We ran HSE06 ΔSCF on r2SCAN+rVV10 geometries on a surface Ga atom (bonded to 4 O, and to Cl of the adsorbate; 2.1 Å below the adsorbate-free surface's top heavy atom) beside intact adsorbed ZrCl4 on clean amorphous InGaZnO<sub>4</sub> surface (surface coverage 0.86 nm⁻²) (remark: its lab check passed, but had no case like this; one small patch, and a learned potential made the glass; its calibration, in a metal, may not carry over) and found that its Ga 2p3/2 binding energy (referenced to the vacuum level of the adsorbate-free surface, calibrated to one measured line) is 1123.74 eV.